Calculated properties

interstitial Ti inside the layer in free-standing monolayer 2H-MoS2 by rev-vdW-DF2 (remark: the same atoms are lower as another defect; not checked against measurements) => neutral formation energy referenced to hcp Ti 3.58 eV
a-Ga-Zn-O (cation ratio Ga:Zn = 5:1), O atom (bonded to 2 Ga and 1 Zn; 3.90 Å from the defect) at interstitial H (charge -1; as H on metal; nearest metals Ga at 1.5 Å, Ga at 2.0 Å, Ga at 3.2 Å, Zn at 3.3 Å and Ga at 3.6 Å) by HSE06 on r2SCAN geometries (remark: such values missed their lab check; a learned potential made the glass; usually not the lowest form at this charge; includes a lasting rearrangement of the glass) => nuclear quadrupole coupling constant C_Q of ¹⁷O 4.67 MHz
CH$_{3}$CH(CH$_{2}$)CH$_{3}$ transfer from Al(CH$_{3}$CH(CH$_{2}$)CH$_{3}$)3Cl* to the Al/Ni-terminated NiAl(110) surface to give Al(CH$_{3}$CH(CH$_{2}$)CH$_{3}$)2Cl* and CH$_{3}$CH(CH$_{2}$)CH$_{3}$* by harmonic transition-state theory on rev-vdW-DF2 (remark: this method missed its lab check on barriers; only an estimate, as no saddle converged) => log₁₀ of the forward rate constant k$_{f}$ (s⁻¹) at 200 °C 8.4, log₁₀ of the forward rate constant k$_{f}$ (s⁻¹) at 300 °C 9.2, log₁₀ of the forward rate constant k$_{f}$ (s⁻¹) at 400 °C 9.7, log10 of the backward rate constant in site⁻¹ s⁻¹ at 300 °C and unit coverages 3.3
B–O bond cleavage in B(OH)$_{2}$-OB(OH)$_{2}$ (a cluster model of B$_{2}$O$_{3}$) by OH⁻ in aqueous solution, 3 additional explicit water molecules, 1 M etchant, associative mechanism by ωB97M-V/SMD//B3LYP-D4 (remark: this method missed its lab check) => electronic energy of the reactant complex relative to the isolated reactants -82.3 kJ/mol, electronic energy of the first transition structure (B–O formation accompanied by H transfer) measured from the reactants at infinite separation -43.2 kJ/mol, electronic energy ΔE of the addition intermediate referenced to the free reactants -104.6 kJ/mol, E$_{el}$(TS2, B–O cleavage) − E$_{el}$(separated reactants) -55.8 kJ/mol, electronic energy ΔE of the product complex referenced to the free reactants -88.3 kJ/mol
beta-Ga$_{2}$O$_{3}$ (C2/m, #12), complex of a gallium vacancy and a fluorine substitutional on oxygen, charge 0, spin 1, on the Ga site with 4 O at a mean 1.84 Å and the O site with 3 Ga at a mean 1.91 Å, about C1 symmetry, nucleus: O with 2 Ga at 1.98 Å, with the most spin by PBEsol on HSE06 geometries => a$_{iso}$(¹⁷O) -12.9 MHz, anisotropic ¹⁷O hyperfine coupling constant b (A∥ = a + 2b) -56.1 MHz, ¹⁷O quadrupole coupling constant -11.2 MHz, Voronoi spin population of the atom 0.787 electrons
ZnO (P63mc) with F on 6.25% of the O sites (2.6×10²¹ cm⁻³), periodic array of neutral dopants, at the undoped r2SCAN lattice, no spin-orbit coupling by HSE06 on r2SCAN geometries (remark: this method missed its lab check) => calculated energy gap change due to doping, between the band edges of host character -0.387 eV
dissociation of adsorbed SiH$_{3}$Cl into SiH$_{3}$* and Cl* on Si-terminated C54 TiSi$_{2}$(111) by optB88-vdW//rev-vdW-DF2 (remark: not checked against measurements; a pose with a barely broken bond is lower) => ΔE$_{rxn}$ (species adsorbed separately) -0.26 eV
Si(001)-2×1 with adsorbed H on all spectator sites, band of the rock of BH2 bonded to Ge and Si (mixed with the twist of BH2 bonded to Ge and Si; one mode per cell) at the reacting site after the step B2H6(g) → BH3* + BH3(g) (at the two atoms of one dimer (bare Si and bare Ge)), simulation cell of 2.4 nm² by r2SCAN+rVV10 (remark: the product may have lower forms) => harm. freq. 606 cm^-1, harmonic freq. (deuterated, H → D) 470 cm^-1
unsupported (001) nanosheet comprising 4 cationic layers of antipolar Pbca-HfO$_{2}$, 10.0 x 5.2 x 5.0 Å reference cell for hkl, uncovered surfaces by r2SCAN+rVV10 (remark: not checked against measurements) => average cation Bader charge in cation layer 1 from the surface (averaged over both surfaces) 2.59 e, average cation Bader charge in cation layer 2 from the surface (averaged over both surfaces) 2.65 e
bare MgO(100), C atom (in C3H9Si; bonded to 3 H and Si; one of 3 alike) of reacted SiMe3Cl (split into C3H9Si (on O) and Cl (on Mg)), coverage 0.71 per nm² by PBEsol ΔSCF on r2SCAN+rVV10 geometries (remark: its lab check passed, but had no case like this; other products may be lower) => E$_{B}$(C 1s) (adsorbate-free surface E$_{vac}$ = 0, calibrated to one experimental line) 288.72 eV
Al$_{2}$SiO$_{5}$ glass, one N2 molecule, most favorable site in one cell, center to nearest glass atom 2.39 Å before insertion, shortest contact after insertion 2.24 Å for N–Al, no thermal motion by r2SCAN+rVV10 (remark: a learned potential made the glass; bonds of the glass change) => rigid-host harmonic ω$_{max}$ of the guest 2480 cm^-1, 2nd highest harmonic vibrational wavenumber of the guest in the rigid glass 290 cm^-1, 3rd highest harmonic frequency of the guest (host atoms fixed) 270 cm^-1, ω$_{harm}$ of the guest (4th highest mode, fixed host) 190 cm^-1, ω$_{harm}$ of the guest (5th highest mode, fixed host) 190 cm^-1, ω$_{harm}$ of the guest (6th highest mode, fixed host) 130 cm^-1
reaction [Pt(H$_{2}$O)$_{4}$]²⁺ + C$_{2}$H$_{3}$O$_{2}$⁻ ⇌ [Pt(C$_{2}$H$_{3}$O$_{2}$)(H$_{2}$O)$_{3}$]⁺ + H$_{2}$O in aqueous solution, ligand, in any protonation state: acetate by ωB97M-V/SMD//B3LYP-D4 with no outer waters (remark: this method missed its lab check; the method's mean absolute error on like measurements is 8.1 log units) => common logarithm of the equilibrium binding constant at 25 °C 15.4, standard reaction free energy ΔG° at 25 °C -87.8 kJ/mol
HfCp(NMe2)3 adsorbed on bare Ge(100), with buckled dimers (p(2×2)), not dissociated, surface concentration 0.78E14 cm-2 by r2SCAN+rVV10 (remark: this method missed its lab check; partly dissociated, with a bond stretched by over 18%) => E$_{slab}$+ads − E$_{slab}$ − E$_{ads}$,free -1.95 eV
O_i in a-In-Ga-Zn-O (In:Ga:Zn = 1:4:1), at a site where it relaxes in charge state 0 to a peroxide ion, with O–Ga bonds of 1.95 and 2.09 Å on one O and 1.92 and 1.96 Å on the other by HSE (remark: a learned potential made the glass; not checked against measurements, and a related check on crystals missed; a single hole may be bound too weakly; one site in one model) => acceptor level (-1/0) below E$_{c}$ 1.34 eV, double acceptor level (-2/-1) below E$_{c}$ 1.67 eV, acceptor level (-1/0) above E$_{v}$ 1.42 eV, double acceptor level (-2/-1) above E$_{v}$ 1.10 eV
aqueous oxidation of the Ge-Ge bond of Ge(GeH3)(OH)2-GeH3 (a cluster model of germanium) by peracetic acid with HF, extra explicit H2O: 3, etchant: 1 M and preassociated, oxidation: multistep by ωB97M-V/SMD//B3LYP-D4 (remark: this method missed its lab check; no saddle was found, so a constrained structure stands in for it) => TS1 electronic energy relative to the free reactants (Ge-O bond forms) 14.4 kJ/mol
ZnEt2 adsorbed on bare GaAs(110), not dissociated, surface concentration 0.74E14 cm-2 by r2SCAN+rVV10 (remark: this method missed its lab check; at best metastable, as a reacted form is lower in r2SCAN+rVV10) => E$_{slab}$+ads − E$_{slab}$ − E$_{ads}$,free -1.00 eV
amorphous InGaZnO4, O atom (neighbours Ga at 1.95 Å (which has 3 O), Ga at 1.96 Å (5 O), In at 2.06 Å (4 O); 2.37 Å from the defect) at an O vacancy (charge 0; the missing O was bonded to 2 In, 1 Ga and 1 Zn; nearest metals Ga at 1.4 Å, In at 2.0 Å, Zn at 2.5 Å, In at 2.7 Å and Zn at 3.2 Å), 1 eV broadening, energy scale calibrated to ZnO's measured peak by r2SCAN with a full core hole (remark: not checked against measurements; a learned potential made the glass) => cross section at the 1st of 3 maxima in the O K-edge NEXAFS spectrum 0.87 Mb, σ$_{abs}$ at O K-edge peak 2 of 3 0.93 Mb, σ$_{abs}$ at the 3rd of 3 O K-edge peaks 0.52 Mb
third transition state of the Si-O cleavage reaction in the aqueous etching of SiO$_{2}$ by HF (modeled with the Si(OSiH$_{3}$)$_{3}$-OH cluster), 3 further explicit waters, etchant at 1 mol/L, associative path; at this point: Si-O breaks by ωB97M-V/SMD//B3LYP-D4 => Wiberg bond order (WBO) of the silicon–oxygen bond to the leaving group 0.25, IAO atomic charge at the Si centre 1.94 e, IAO charge on the leaving O -0.72 e
Ga–O bond cleavage in Ga(OH)$_{2}$(H$_{2}$O)-OGa(OH)$_{2}$(H$_{2}$O) (a cluster model of Ga$_{2}$O$_{3}$) by H$_{2}$PO$_{4}$⁻ in aqueous solution, 3 additional explicit waters, etchant concentration 1 mol/L, via initial coordination of the entering group to the metal by LC-ωPBE-D3(BJ)/SMD//B3LYP-D4 (remark: this method missed its lab check; the change with temperature is unreliable; the metal has fewer neighbors than in many solids, so may react far more easily than its film; the metal may hold too few waters; ωB97M-V's barriers on metals are below measured ones; forms with a further bridge, which can be much lower, were left out) => common logarithm of the transition-state theory (TST) rate per bond per second in 1 molar etchant at 80 °C 8.7, common logarithm of the transition-state theory (TST) rate per bond per second in 1 molar etchant at 160 °C 8.4
In-Ga-Zn oxide (amorphous, 1:2:1 metal atomic ratio), O atom (bonded to 2 In and 2 Ga; 3.75 Å from the defect) at an O vacancy (charge +2; the missing O was bonded to 1 In, 1 Ga and 1 Zn; nearest metals Zn at 2.1 Å, Ga at 2.7 Å, In at 2.9 Å, Zn at 3.4 Å and Ga at 3.5 Å) by r²SCAN (remark: not checked against measurements; a learned potential made the glass; includes a lasting rearrangement of the glass; without the cell's charged background, about 0.2 eV higher per unit of positive charge; with the core hole its sign may differ) => O 1s XPS binding energy shift (initial-state approximation) referenced to the mean of all O sites in the defect-free film -0.11 eV, ΔE$_{B}$(O 1s, initial state) with respect to the same site in the defect-free cell -0.11 eV
Rh$_{2}$Al$_{9}$ (P2$_{1}$/c, #14), structure optimized with r2SCAN, axes chosen so that c > b > a by r2SCAN + SOC + Boltzmann transport with a constant mean free path (remark: the same calculation in r2SCAN missed its lab check) => apparent Hall density at T = 295 K based on the magnitude of the average R$_{H}$ 1.34 ×10²² cm⁻³, ratio of Hall mobility to mean free path (in nm) at 295 K 1.81 cm² V⁻¹ s⁻¹
wurtzite GaN (P63mc), vacancy on N's site, charge +1 by HSE (remark: a lower structure may have been missed; this charge state may not be the stable one) => gallium–vacancy separation for the 3 closest gallium atoms 1.97 angstrom, d(vac–Ga) for the 4th nearest Ga atom 2.02 angstrom
hydroxylated m-ZrO$_{2}$(-111) with 4.5 bridging OH groups per nm², reaction O-Zr(NMe2)3* + O3 → O-Zr(NMe2)2(NMeCH2-OOOH)* (oxidant's insertion; following O-H* + Zr(NMe2)4 → O-Zr(NMe2)3* + HNMe2; the grafted Zr is bonded to two O of the surface), surface supercell of 1.33 nm² by RPBE//r2SCAN+rVV10 (remark: not checked against measurements; an electron probably moves on adsorption; the surface has already gained unpaired spins) => E$_{ads}$ before reaction (negative = bound) -0.62 eV
Y$_{3}$Os$_{8}$B$_{6}$ (Fmmm, #69), structure optimized with r2SCAN, axes chosen so that c > b > a by HSE => (ρ₀λ)_a, constant mean free path 16.0 ×10⁻¹⁶ Ω m², b-axis ρ₀λ figure of merit in the constant-mean-free-path approximation 21.8 ×10⁻¹⁶ Ω m², ρλ along the c axis at constant λ 17.4 ×10⁻¹⁶ Ω m², ρλ product (constant mean free path, from the direction-averaged conductivity) 18.1 ×10⁻¹⁶ Ω m²